Simulation summary

crystal & space group & theory & result \\
\hline
La2Al2I & P63/mmc & PBEsol & square-wire resistivity ρ (w = 8 nm, T = 300 K) 43.0 μΩ cm \\
CrKH$_3$ & Pm$\bar{3}$m, no. 221 & r2SCAN & ρ 2.67 g cm⁻³; energy relative to the most stable decomposition products 57 meV atom⁻¹; cohesive energy 2.43 eV per atom; density of states at the Fermi level 0.11 per eV per atom \\